DFT results

Task: estimate the r2SCAN result for monoclinic SrPbNb4O12 (space group P2/m, #10) (in the unit cell of BaSrNb4O12).
Answer: average distance from each atom to its closest neighbor 1.986 Å and avg. NN distance at the Pb site (10 neighbors) 2.806 Å

Q: What does r2SCAN give for rhombohedral Pb2Sn2MgSe5 (space group R3m, #160) (in the unit cell of Pb2Sn2MgS5)?
A: The average distance from each atom to its closest neighbor is 2.848 Å and the avg. NN distance at the Se site (6 neighbors) is 2.889 Å.

Task: estimate the r2SCAN result for Hf4CO2N (space group P4/mmm) (on the lattice of Ti4CO2N).
Answer: average distance from each atom to its closest neighbor 2.132 Å and avg. NN distance at the Hf site (6 neighbors) 2.137 Å

Task: estimate the r2SCAN result for monoclinic TiAu6Pb (space group C2/m, #12).
Answer: average distance from each atom to its closest neighbor 2.844 Å, cell length b 3.917 Å, lattice parameter c 9.421 Å, conventional unit-cell parameter β 112.1 degrees and avg. NN distance at the Pb site (12 neighbors) 3.217 Å

Q: What does r2SCAN give for white tin (tin) ([001] axis strained by +2.4%, remaining dimensions unchanged)?
A: The average distance from each atom to its closest neighbor is 3.044 Å, the min. Sn–1NN distance is 3.044 Å and the maximum first-shell bond length around tin is 3.292 Å.

Task: estimate the PBEsol result for tetragonal Mn4VFeSn2N2 (space group I4/mmm, #139) (in the unit cell of Mn4VFeGe2N2) (remark: doubtful).
Answer: average distance from each atom to its closest neighbor 2.021 Å and avg. NN distance at the Sn site (8 neighbors) 2.649 Å

Task: estimate the HSE06 result for orthorhombic BaSeBr (space group Immm, #71) (in the unit cell of BaSBr).
Answer: average distance from each atom to its closest neighbor 2.962 Å and mean first-shell distance ⟨R⟩ for the Se site 2.390 Å

Task: estimate the r2SCAN result for ThCr2Si2-type BaRh2As2 ([001] axis strained by +2%, remaining dimensions unchanged).
Answer: average distance from each atom to its closest neighbor 2.655 Å, min. As–1NN distance 2.453 Å and maximum first-shell bond length around arsenic 2.453 Å

Q: What does r2SCAN+D3(BJ) give for monoclinic chlorine (Cl) (space group C2/m, #12) (remark: doubtful)?
A: The average distance from each atom to its closest neighbor is 1.992 Å, the a is 6.592 Å, the cell length b is 3.790 Å and the min. NN distance for Cl is 1.987 Å.

Task: estimate the HSE06 result for Rb2SeCl4Br2 (space group I4/mmm) (on the lattice of Rb2SCl4Br2).
Answer: average distance from each atom to its closest neighbor 2.703 Å and avg. NN distance at the Se site (6 neighbors) 2.447 Å

Task: estimate the HSE06 result for rhombohedral Pb3HgZn3S7 (space group R3m, #160) (in the unit cell of Cd3HgZn3S7).
Answer: average distance from each atom to its closest neighbor 2.398 Å and avg. NN distance at the Pb site (4 neighbors) 2.690 Å

Q: What does r2SCAN give for IrCoRhAl4 (space group Amm2) (+2% biaxial strain in the (001) plane, other dimensions held)?
A: The average distance from each atom to its closest neighbor is 2.531 Å, the min. Al–1NN distance is 2.522 Å and the maximum first-shell bond length around aluminum is 3.121 Å.

Q: What does r2SCAN give for tetragonal TiNbO4 (space group I-4m2, #119) (shear strain of +6.75% between the [100] and [001] directions)?
A: The average distance from each atom to its closest neighbor is 1.970 Å, the min. O–1NN distance is 1.949 Å and the maximum first-shell bond length around oxygen is 2.061 Å.

Task: estimate the r2SCAN+D3(BJ) result for triclinic AlSe2 (space group P-1, #2) (in the unit cell of AlS2).
Answer: average distance from each atom to its closest neighbor 2.320 Å and mean first-shell distance ⟨R⟩ for the Se site 2.382 Å

Q: What does r2SCAN give for hexagonal TiPtSn (space group P6_3/mmc, #194) (in the unit cell of TiPtAl)?
A: The average distance from each atom to its closest neighbor is 2.603 Å and the avg. NN distance at the Sn site (11 neighbors) is 2.762 Å.

Q: What does r2SCAN give for rhombohedral W4Cr9 (space group R-3m, #166) (ε_biax = -2.4% in the (0001) plane, all other strains zero)?
A: The average distance from each atom to its closest neighbor is 2.409 Å, the min. W–1NN distance is 2.660 Å and the maximum first-shell bond length around tungsten is 2.892 Å.